Computed values

[ωB97M-V//ωB97X-D3(BJ)] gaseous GaMe(AsH3), name: (arsine)(methyl)gallium: cation relaxation energy (E_relaxed − E_neutral geometry) = -0.44 eV
[ωB97M-V//ωB97X-D3(BJ)] gaseous Ta(NEtMe)3, name: tris(ethylmethylamido)tantalum: cation relaxation energy (E_relaxed − E_neutral geometry) = -0.28 eV
[ωB97M-V//ωB97X-D3(BJ)] gaseous Hf(vinyl)(OMe)3, name: trimethoxo(vinyl)hafnium: cation relaxation energy (E_relaxed − E_neutral geometry) = -1.08 eV
[ωB97M-V//ωB97X-D3(BJ)] gaseous ReBr4, name: rhenium tetrabromide: cation relaxation energy (E_relaxed − E_neutral geometry) = -0.51 eV, ΔE for anion relaxation from the neutral equilibrium structure = -1.10 eV
[ωB97M-V//ωB97X-D3(BJ)] gaseous Al(SiH3), name: (silyl)aluminium: cation relaxation energy (E_relaxed − E_neutral geometry) = -0.25 eV, ΔE for anion relaxation from the neutral equilibrium structure = -0.08 eV
[ωB97M-V//ωB97X-D3(BJ)] gaseous AsMe2(SMe), name: (methanethiolato)dimethylarsine: cation relaxation energy (E_relaxed − E_neutral geometry) = -0.52 eV
[ωB97M-V//ωB97X-D3(BJ)] gaseous InMe2(nBu), name: butyldimethylindium: cation relaxation energy (E_relaxed − E_neutral geometry) = -1.08 eV
[ωB97M-V//ωB97X-D3(BJ)] gaseous Cu(NH2)(acac), name: (acetylacetonato)(amido)copper (remark: a ground state's spin is unsure; spin-contaminated): cation relaxation energy (E_relaxed − E_neutral geometry) = -0.27 eV
[ωB97M-V//ωB97X-D3(BJ)] gaseous 1-C4H8, name: 1-butene: cation relaxation energy (E_relaxed − E_neutral geometry) = -0.27 eV
[ωB97M-V//ωB97X-D3(BJ)] gaseous Hf(NH2)(NMe2)2, name: amidobis(dimethylamido)hafnium: cation relaxation energy (E_relaxed − E_neutral geometry) = -0.20 eV
[ωB97M-V//ωB97X-D3(BJ)] gaseous CrOF3, name: trifluorooxochromium: cation relaxation energy (E_relaxed − E_neutral geometry) = -0.52 eV, ΔE for anion relaxation from the neutral equilibrium structure = -0.64 eV
[ωB97M-V//ωB97X-D3(BJ)] gaseous SiH2ClBr, name: bromochlorosilane: cation relaxation energy (E_relaxed − E_neutral geometry) = -0.39 eV
[ωB97M-V//ωB97X-D3(BJ)] gaseous C2HF, name: fluoroacetylene: cation relaxation energy (E_relaxed − E_neutral geometry) = -0.22 eV
[ωB97M-V//ωB97X-D3(BJ)] gaseous GeH2(CO), name: carbonyldihydridogermanium: cation relaxation energy (E_relaxed − E_neutral geometry) = -0.57 eV
[ωB97M-V//ωB97X-D3(BJ)] gaseous CF3OCH3, name: methyl trifluoromethyl ether: cation relaxation energy (E_relaxed − E_neutral geometry) = -0.73 eV
[ωB97M-V//ωB97X-D3(BJ)] gaseous GaHMe, name: hydrido(methyl)gallium: cation relaxation energy (E_relaxed − E_neutral geometry) = -1.10 eV, ΔE for anion relaxation from the neutral equilibrium structure = -0.39 eV
[ωB97M-V//ωB97X-D3(BJ)] gaseous HBr, name: hydrogen bromide: cation relaxation energy (E_relaxed − E_neutral geometry) = -0.01 eV
[ωB97M-V//ωB97X-D3(BJ)] gaseous MoH2, name: molybdenum dihydride: energy of the rearranged cation relative to the cation at the neutral geometry = -1.29 eV
[ωB97M-V//ωB97X-D3(BJ)] gaseous AlMe(PH3), name: methyl(phosphine)aluminium: cation relaxation energy (E_relaxed − E_neutral geometry) = -0.45 eV
[ωB97M-V//ωB97X-D3(BJ)] gaseous Zn(acac), name: (acetylacetonato)zinc: cation relaxation energy (E_relaxed − E_neutral geometry) = -0.62 eV, ΔE for anion relaxation from the neutral equilibrium structure = -0.54 eV
[ωB97M-V//ωB97X-D3(BJ)] gaseous Zr(NEt2), name: (diethylamido)zirconium (remark: a ground state's spin is unsure): energy of the rearranged cation relative to the cation at the neutral geometry = -0.17 eV, ΔE for anion relaxation from the neutral equilibrium structure = -0.12 eV
[ωB97M-V//ωB97X-D3(BJ)] gaseous SnH2(thf), name: dihydrido(tetrahydrofuran)tin: change in cation energy upon optimization from the neutral structure to loosely bound fragments = -1.00 eV
[ωB97M-V//ωB97X-D3(BJ)] gaseous Hf(MeCp)Me, name: methyl(methylcyclopentadienyl)hafnium (remark: spin-contaminated): cation relaxation energy (E_relaxed − E_neutral geometry) = -0.37 eV, ΔE for anion relaxation from the neutral equilibrium structure = -0.01 eV
[ωB97M-V//ωB97X-D3(BJ)] gaseous NiH(acac), name: (acetylacetonato)hydridonickel (remark: spin-contaminated): cation relaxation energy (E_relaxed − E_neutral geometry) = -0.47 eV